First-principles data

binary-encounter-Bethe (BEB) theory on G0W0 levels//ωB97X-D3(BJ) gives gaseous SnCl2(NMe2)2 (name: dichlorobis(dimethylamido)tin) (remark: not checked against measurements) an electron-impact ionization rate constant (Maxwellian EEDF, T$_{e}$ = 2 eV) of 6.8e-16 m³/s, an electron-impact ionization rate constant (Maxwellian EEDF, T$_{e}$ = 3 eV) of 5.5e-15 m³/s, an electron-impact ionization rate constant (Maxwellian EEDF, T$_{e}$ = 5 eV) of 3.6e-14 m³/s and an electron-impact ionization rate constant (Maxwellian EEDF, T$_{e}$ = 10 eV) of 1.9e-13 m³/s.